* monoclinic HfO2, Cr on the Hf site, charge +2, spin 1, about C1 symmetry, nucleus: Cr with 6 O at 1.65 to 2.18 Å, part of the defect and with the most spin: DFT-HSE06 (remark: transition-metal guests' couplings missed their lab check; a lower, rearranged state exists; the orbital term is left out, and may be large) ⁵³Cr isotropic HFCC a_iso 15.1 MHz, ⁵³Cr dipolar hyperfine coupling A_dip (A∥ = A_iso + 2A_dip) 13.5 MHz
* 4H-SiC in P63mc, Cr on Si's site, 4H polytype, charge -1, spin 3/2, on the quasi-cubic site of Si, about Cs symmetry, nucleus: Cr with 4 C at 2.00 to 2.03 Å, part of the defect and with the most spin: r2SCAN on HSE06 geometries (remark: transition-metal guests' couplings missed their lab check; the orbital term is left out, and may be large; in a test radical the isotropic part was over 25% off the all-electron value) ⁵³Cr isotropic HFCC a_iso 9.22 MHz, ⁵³Cr dipolar hyperfine coupling A_dip (A∥ = A_iso + 2A_dip) -4.16 MHz
* sapphire (Al2O3), Cr on the Al site, charge 0, spin 3/2, about C3 symmetry, nucleus: Cr with 6 O at 1.94 to 1.99 Å, part of the defect and with the most spin: DD-PBE0 on HSE06 geometries (remark: transition-metal guests' couplings missed their lab check; the orbital term is left out, and may be large) ⁵³Cr isotropic HFCC a_iso 31.0 MHz, ⁵³Cr dipolar hyperfine coupling A_dip (A∥ = A_iso + 2A_dip) -0.31 MHz
* α-quartz SiO2 in P3221, Cr on Si's site, charge -2, spin 2, about C2 symmetry, nucleus: Cr with 4 O at 1.97 to 1.98 Å, part of the defect and with the most spin: DD-PBE0 on HSE06 geometries (remark: transition-metal guests' couplings missed their lab check; the orbital term is left out, and may be large) ⁵³Cr isotropic HFCC a_iso 25.0 MHz, ⁵³Cr dipolar hyperfine coupling A_dip (A∥ = A_iso + 2A_dip) -5.21 MHz
* diamond cubic Si in Fd-3m, Cr on Si's site, charge 0, spin 1, about Td symmetry, nucleus: Cr with 4 Si at 2.44 to 2.45 Å, part of the defect and with the most spin: r2SCAN on HSE06 geometries (remark: transition-metal guests' couplings missed their lab check; may be spin-contaminated; the orbital term is left out, and may be large; in a test radical the isotropic part was over 25% off the all-electron value) ⁵³Cr isotropic HFCC a_iso -11.7 MHz, ⁵³Cr dipolar hyperfine coupling A_dip (A∥ = A_iso + 2A_dip) 0.00 MHz